{"compound": "hydroxylated α-Al2O3(0001), with 15.3 bridging OH per nm²", "system": "ordered monolayer of the aminosilane C14H16F17NSi (O-H* + R-SiMe2(NMe2) → O-SiMe2R* + HNMe2, R = 1H,1H,2H,2H-perfluorodecyl), 2.04 molecules per nm², 2 per cell", "method": "rev-vdW-DF2", "remark": "this kind of calculation missed its lab check", "monolayer thickness (from the uncoated surface's top atom to the molecules', not counting H) [Å]": 10.9}
{"compound": "Si(100)-2×1 surface saturated with H–Si–Si–OH dimers, all oriented the same way within a row", "system": "surface Si atom (bonded to O and 2 Si, and to S of the adsorbate; 1.4 Å below the adsorbate-free surface's top heavy atom) beside adsorbed atomic S, θ = 0.85 nm⁻²", "method": "r2SCAN ΔSCF on r2SCAN+rVV10 geometries", "remark": "its lab check passed, but had no case like this; a bond of the surface opens", "core-level Si 2p3/2 binding energy (from the vacuum level of the adsorbate-free surface, calibrated to one measured line) [eV]": 105.06, "core-level Si 2p3/2 binding-energy shift (relative to the substrate's own line) [eV]": 1.49, "initial-state part of the Si 2p3/2 shift (relative to the substrate's own line) [eV]": 0.93, "final-state (screening) part of the Si 2p3/2 shift (relative to the substrate's own line) [eV]": 0.56}